- tetragonal Al2Mo5RuTc4W2 [P4/mmm, No. 123]: DFT-PBEsol K0 269 GPa